Crystal, Space group, Method, Remark, Enthalpy of formation [eV per atom]
Hf4Ti4Si5, Cmmm, WC, doubtful: it includes the strain energy of another functional's geometry, -0.32
Mo₄SSeTe₆, No. 6, LDA, doubtful: it includes the strain energy of another functional's geometry, -0.42
GaGe₂SbSe₅, No. 156, LDA, doubtful: it includes the strain energy of another functional's geometry, -0.28
TiSn₂SSe₅, No. 156, LDA, -, -0.60
InGaAl₂Sb₄, No. 156, PET-MAD-S 1.6 (machine-learned potential), -, -0.23
TaNbV₂O₁₀, No. 38, PW91, -, -2.53
In₂GaPAs₂, No. 8, MACE-MPA-0 (machine-learned potential), -, -0.28
Ga₂AlP₃, No. 186, r²SCAN, doubtful: it includes the strain energy of another functional's geometry, -0.58
Al₄NAsSb₂, No. 160, MACE-MPA-0 (machine-learned potential), -, -0.19
InGaPAs, No. 160, PET-OMat-S (machine-learned potential), -, -0.27
InGa₂AlO₆, No. 146, PBE, doubtful: it includes the strain energy of another functional's geometry, -2.00
NaLiNbO₂, No. 156, WC, doubtful: it includes the strain energy of another functional's geometry, -1.74